Computed values

| Formula | System | Theory | Remark | Result |
|---|---|---|---|---|
| hydroxylated (0001) slab of hexagonal La2O3 (OH coverage: 10.0 nm⁻²) | surface O atom (bonded to H and 3 La, and to Zr of the adsorbate; donating an H bond to N; 0.1 Å below the adsorbate-free surface's top heavy atom) beside the adsorbed product of the step O-H* + Zr(NMe2)4 → O-Zr(NMe2)3* + HNMe2, 0.83 nm⁻² coverage | HSE06 ΔSCF on r2SCAN+rVV10 geometries | its lab check passed, but had no case like this; one of several forms of this termination; the surface is metastable, as it has a lower form; the product may have lower forms; a little less sure, as it converged slowly | O 1s core ionization energy (relative to the vacuum level of the surface with no adsorbate, calibrated using one experimental peak) 534.11 eV |
| clean rutile TiO2(110) surface | surface O atom (bonded to H and 2 Ti; level with the adsorbate-free surface's top heavy atom) beside the adsorbed product of the step H2 → H* + H* (H2 dissociates at a bond to H), 0.87 nm⁻² coverage | r2SCAN ΔSCF on r2SCAN+rVV10 geometries | the product may have lower forms | O 1s core ionization energy (relative to the vacuum level of the surface with no adsorbate, calibrated using one experimental peak) 537.21 eV; binding energy offset of the oxygen 1s photoemission peak from the substrate's own peak 1.15 eV; O 1s BE shift from the substrate line (initial-state part only) -0.06 eV; final-state (screening) contribution to the O 1s binding energy shift from the substrate line 1.21 eV |
| hydroxylated monoclinic ZrO2(-111), with 4.5 bridging OH per nm² | surface O atom (bonded to 3 Zr, and to Zr of the adsorbate; 0.9 Å below the adsorbate-free surface's top heavy atom) beside the adsorbed product of the step O-Zr(C5H5)(NMe2)2* → O-Zr(C5H5)(NMeCH2)* + HNMe2 (earlier: ZrCp(NMe2)3 binds at O-H and loses NMe2 as HNMe2), coverage 0.75 per nm² | PBEsol ΔSCF on r2SCAN+rVV10 geometries | its lab check passed, but had no case like this; the product may have lower forms | O 1s core ionization energy (relative to the vacuum level of the surface with no adsorbate, calibrated using one experimental peak) 534.86 eV; binding energy offset of the oxygen 1s photoemission peak from the substrate's own peak 0.03 eV |
| bixbyite (Ia-3) Y2O3 with a hydroxylated (111) face carrying bridging OH at an areal density of 3.1 nm⁻² | surface O atom (bonded to Y, and to Ti of the adsorbate; 0.7 Å above the adsorbate-free surface's top heavy atom) beside the adsorbed product of the step O-H* + Ti(NMe2)4 → O-Ti(NMe2)3* + HNMe2, 0.52 nm⁻² coverage | r2SCAN ΔSCF on r2SCAN+rVV10 geometries | its lab check passed, but had no case like this; the product may have lower forms | O 1s core ionization energy (relative to the vacuum level of the surface with no adsorbate, calibrated using one experimental peak) 534.08 eV; binding energy offset of the oxygen 1s photoemission peak from the substrate's own peak 1.19 eV; O 1s BE shift from the substrate line (initial-state part only) 1.16 eV; final-state (screening) contribution to the O 1s binding energy shift from the substrate line 0.03 eV |
| (101)-oriented α-cristobalite SiO2 with a single-silanol surface concentration of 4.9 × 10¹⁴ cm⁻² | O atom (in C4H10AlO3; bonded to 2 O) of the adsorbed product of the step O-AlEt2* + O3 → O-AlEt(OOOEt)* (earlier: AlEt3 monomer binds at O-H and loses Et as C2H6), 0.61 nm⁻² coverage | r2SCAN ΔSCF on r2SCAN+rVV10 geometries | its lab check passed, but had no case like this; the product may have lower forms; less sure, as electrons probably drifted into a level that the hole pulls down | O 1s core ionization energy (relative to the vacuum level of the surface with no adsorbate, calibrated using one experimental peak) 539.93 eV; binding energy offset of the oxygen 1s photoemission peak from the substrate's own peak 1.96 eV; final-state (screening) contribution to the O 1s binding energy shift from the substrate line -0.45 eV |
| adsorbate-free Ag(111) | O atom (in OH; bonded to H, and to 3 Ag of the surface) of the adsorbed product of the step H2O → OH* + H* (H2O dissociates at a bond to H), 0.87 nm⁻² coverage | r2SCAN ΔSCF on r2SCAN+rVV10 geometries | the product may have lower forms | EB(O 1s) (EF = 0, calibrated to one experimental line) 530.17 eV |
| β-phase Ga2O3 (010) facet with a hydroxyl layer of 5.8 terminally bound and 5.8 bridge-bonded OH per nm² | O atom (in CH4GaO; bonded to H and Ga, and to Ga of the surface; accepting an H bond from O) of the adsorbed product of the step O-GaMe2* + H2O → O-GaMe(OH)* + CH4 (earlier: GaMe3 binds at O-H and loses Me as CH4), 0.73 nm⁻² coverage | PBEsol ΔSCF on r2SCAN+rVV10 geometries | its lab check passed, but had no case like this; the product may have lower forms | O 1s core ionization energy (relative to the vacuum level of the surface with no adsorbate, calibrated using one experimental peak) 537.25 eV; binding energy offset of the oxygen 1s photoemission peak from the substrate's own peak 1.48 eV |
| monoclinic HfO2(010) between Mo(110) electrodes with 5.6 more O per nm² | O atom (bonded to 1 Mo at 1.93 Å and 1 Hf at 1.98 Å with an angle of 111°; 2.4 Å from the defect's centre; 2.0 Å into the monoclinic HfO2(010) from the electrode's outer plane) at interstitial H (4.1 Å into the monoclinic HfO2(010) from the electrode's outer plane) in a stack | LAK ΔSCF on r2SCAN geometries | atoms' shifts narrowly missed their lab check; one small model of the interface; includes a wider rearrangement of the stack; atoms move off their sites; the oxide's binding energies are probably too high | O 1s core-electron binding energy (CEBE) from the Fermi level, with one-line calibration to experiment 529.43 eV |
| bare Cu2O(111) | O atom (in C2F3O2; bonded to C, and to Cu of the surface) of reacted CF3COOH (split into C2F3O2 (on Cu) and H (on O)), coverage 0.81 per nm² | HSE06 ΔSCF on r2SCAN+rVV10 geometries | its lab check passed, but had no case like this; another termination may be more stable; the surface is metastable, as it has a lower form; includes a rearrangement of the slab; other products may be lower | O 1s core ionization energy (relative to the vacuum level of the surface with no adsorbate, calibrated using one experimental peak) 537.26 eV; binding energy offset of the oxygen 1s photoemission peak from the substrate's own peak 1.59 eV |
| Si(100)(2×1) with 0.5 ML OH and 0.5 ML H paired on each dimer, with OH confined to one side of the row | surface O atom (bonded to H and Si, and to Si of the adsorbate; donating an H bond to O; level with the adsorbate-free surface's top heavy atom) beside intact adsorbed SiF2, 0.85 nm⁻² coverage | HSE06 ΔSCF on r2SCAN+rVV10 geometries | its lab check passed, but had no case like this; the surface is metastable, as it has a lower form; at best metastable, as a reacted form is lower | O 1s core ionization energy (relative to the vacuum level of the surface with no adsorbate, calibrated using one experimental peak) 537.66 eV |
| amorphous InGaZnO4 with a surface OH density of 6.9 nm⁻² | surface O atom (bonded to Ga, and to Ga of the adsorbate; accepting an H bond from O; 0.6 Å below the adsorbate-free surface's top heavy atom) beside the adsorbed product of the step O-Ga(NMe2)2* + H2O → O-Ga(NMe2)(OH)* + HNMe2 (earlier: Ga(NMe2)3 monomer binds at O-H and loses NMe2 as HNMe2), 0.86 nm⁻² coverage | HSE06 ΔSCF on r2SCAN+rVV10 geometries | its lab check passed, but had no case like this; one small patch, and a learned potential made the glass; the surface is metastable, as it has a lower form; the product may have lower forms | O 1s core ionization energy (relative to the vacuum level of the surface with no adsorbate, calibrated using one experimental peak) 534.97 eV; binding energy offset of the oxygen 1s photoemission peak from the substrate's own peak 0.44 eV |
| OH-terminated m-HfO2(001) (7.6 bridging OH nm⁻²) | surface O atom (bonded to 2 Hf, and to Ta of the adsorbate; 0.2 Å below the adsorbate-free surface's top heavy atom) beside the adsorbed product of the step O-H* + Ta(NMe2)5 → O-Ta(NMe2)4* + HNMe2, 0.95 nm⁻² coverage | r2SCAN ΔSCF on r2SCAN+rVV10 geometries | its lab check passed, but had no case like this; the product may have lower forms | O 1s core ionization energy (relative to the vacuum level of the surface with no adsorbate, calibrated using one experimental peak) 535.04 eV; binding energy offset of the oxygen 1s photoemission peak from the substrate's own peak -0.26 eV; O 1s BE shift from the substrate line (initial-state part only) -0.15 eV; final-state (screening) contribution to the O 1s binding energy shift from the substrate line -0.11 eV |
| bixbyite In2O3 exposing an adsorbate-free (111) plane | surface O atom (bonded to 3 In, and to Hf of the adsorbate; 0.2 Å below the adsorbate-free surface's top heavy atom) beside intact adsorbed HfCp(NMe2)3, 0.56 nm⁻² coverage | HSE06 ΔSCF on r2SCAN+rVV10 geometries | its lab check passed, but had no case like this; at best metastable, as a reacted form is lower | O 1s core ionization energy (relative to the vacuum level of the surface with no adsorbate, calibrated using one experimental peak) 535.07 eV; binding energy offset of the oxygen 1s photoemission peak from the substrate's own peak 0.17 eV |
| monoclinic ZrO2(010) between TiN(001) electrodes with 5.5 more O per nm² | O atom (bonded to 2 Zr at 1.91 to 2.05 Å with an angle of 139°; 1.6 Å from the defect's centre; 2.6 Å into the monoclinic ZrO2(010) from the electrode's outer plane) at an O vacancy (4.2 Å into the monoclinic ZrO2(010) from the electrode's outer plane) in a stack | LAK ΔSCF on r2SCAN geometries | atoms' shifts narrowly missed their lab check; one small model of the interface; the oxide's binding energies are probably too high | O 1s core-electron binding energy (CEBE) from the Fermi level, with one-line calibration to experiment 530.70 eV |
| clean RuAl(110) | O atom (bonded to C; O-C 1.15 Å; one of 2 alike) of intact adsorbed dicobalt hexacarbonyl tert-butylacetylene, 1.00 nm⁻² coverage | PBEsol ΔSCF on r2SCAN+rVV10 geometries | its lab check passed, but had no case like this; partly dissociated, with a bond stretched by over 18%; at best metastable, as a reacted form is lower; a charge-transfer final state, so the main line may lie higher | EB(O 1s) (EF = 0, calibrated to one experimental line) 532.25 eV |
| TaN(001)/a-Al2O3/TaN(001) stack with 4.8 extra O atoms per nm² | O atom (bonded to 2 Al at 1.72 to 1.74 Å and 1 La at 2.36 Å; bonded to the added La; 2.8 Å into the amorphous Al2O3 from the electrode's outer plane) at La on Ta's site (0.8 Å outside the electrode's outer plane) in a stack | PBEsol ΔSCF on r2SCAN geometries | atoms' shifts narrowly missed their lab check; one small model of the interface; the stack has a lower, rebuilt form; includes a wider rearrangement of the stack; atoms move off their sites; the oxide's binding energies are probably too high | O 1s core-electron binding energy (CEBE) from the Fermi level, with one-line calibration to experiment 531.36 eV |
| (0001) surface of β-Si3N4 with OH and NH coverages of 6.0 and 6.0 nm⁻² | surface O atom (bonded to Si, and to Ta of the adsorbate; accepting an H bond from N; level with the adsorbate-free surface's top heavy atom) beside intact adsorbed TaCl5, 0.67 nm⁻² coverage | PBEsol ΔSCF on r2SCAN+rVV10 geometries | its lab check passed, but had no case like this; the surface is metastable, as it has a lower form; a bond of the surface opens | O 1s core ionization energy (relative to the vacuum level of the surface with no adsorbate, calibrated using one experimental peak) 536.68 eV |
| AlN(10-10) fully covered with Al-OH and N-H groups (one OH per top Al, one H per top N) | surface O atom (bonded to Al, and to Al of the adsorbate; 0.1 Å below the adsorbate-free surface's top heavy atom) beside intact adsorbed AlCl3, 1.08 nm⁻² coverage | PBEsol ΔSCF on r2SCAN+rVV10 geometries | its lab check passed, but had no case like this; the surface is metastable, as it has a lower form; a bond of the surface opens | O 1s core ionization energy (relative to the vacuum level of the surface with no adsorbate, calibrated using one experimental peak) 534.73 eV |
| TiN(111)/a-HfO2/TiN(111) stack with 5.2 extra O atoms per nm² | O atom (bonded to 1 Hf at 2.09 Å and 3 Ti at 2.12 to 2.19 Å; 1.3 Å outside the electrode's outer plane) in a stack | PBEsol ΔSCF on r2SCAN geometries | atoms' shifts narrowly missed their lab check; one small model of the interface; the stack has a lower, rebuilt form; the oxide's binding energies are probably too high | O 1s core-electron binding energy (CEBE) from the Fermi level, with one-line calibration to experiment 531.37 eV |
| fluorinated wurtzite ZnO(10-10), with 11.9 F per nm² | surface O atom (bonded to H and 3 Zn; donating an H bond to O; 1.8 Å below the adsorbate-free surface's top heavy atom) beside reacted acetylacetone (enol) (split into C5H7O2 (on Zn) and H (on O)), coverage 0.75 per nm² | HSE06 ΔSCF on r2SCAN+rVV10 geometries | its lab check passed, but had no case like this; the surface is metastable, as it has a lower form; other products may be lower | O 1s core ionization energy (relative to the vacuum level of the surface with no adsorbate, calibrated using one experimental peak) 538.56 eV; binding energy offset of the oxygen 1s photoemission peak from the substrate's own peak 1.32 eV |
| hydroxylated α-Al2O3(1-102), with 4.1 terminal OH and 4.1 bridging OH per nm² | O atom (bonded to C, and to Al of the surface) of intact adsorbed acetylacetone (enol), coverage 0.82 per nm² | r2SCAN ΔSCF on r2SCAN+rVV10 geometries | at best metastable, as a reacted form is lower | O 1s core ionization energy (relative to the vacuum level of the surface with no adsorbate, calibrated using one experimental peak) 537.26 eV; binding energy offset of the oxygen 1s photoemission peak from the substrate's own peak 1.44 eV; O 1s BE shift from the substrate line (initial-state part only) 1.43 eV; final-state (screening) contribution to the O 1s binding energy shift from the substrate line 0.01 eV |
| distorted, bare (100) slab of cubic TaN | O atom (bonded to C, and to Ta of the surface) of intact adsorbed EtCOOH, 0.65 nm⁻² coverage | PBEsol ΔSCF on r2SCAN+rVV10 geometries | its lab check passed, but had no case like this; the thin slab distorts; the surface is metastable, as it has a lower form; the slab is probably too thin, so it may be 0.4 eV off; at best metastable, as a reacted form is lower | EB(O 1s) (EF = 0, calibrated to one experimental line) 531.86 eV |
| adsorbate-free Mo(110) | O atom (bonded to C and Hf, and to Mo of the surface; one of 3 alike) of intact adsorbed Hf(OtBu)4, 0.65 nm⁻² coverage | PBEsol ΔSCF on r2SCAN+rVV10 geometries | its lab check passed, but had no case like this | EB(O 1s) (EF = 0, calibrated to one experimental line) 531.41 eV |
| clean rutile SnO2(110) surface | O atom (in CHO2; bonded to C, and to Sn of the surface; one of 2 alike) of reacted HCOOH (split into CHO2 (on Sn) and H (on O)), 0.78 nm⁻² coverage | r2SCAN ΔSCF on r2SCAN+rVV10 geometries | its lab check passed, but had no case like this; other products may be lower | O 1s core ionization energy (relative to the vacuum level of the surface with no adsorbate, calibrated using one experimental peak) 538.90 eV; binding energy offset of the oxygen 1s photoemission peak from the substrate's own peak 1.97 eV; O 1s BE shift from the substrate line (initial-state part only) 0.82 eV; final-state (screening) contribution to the O 1s binding energy shift from the substrate line 1.15 eV |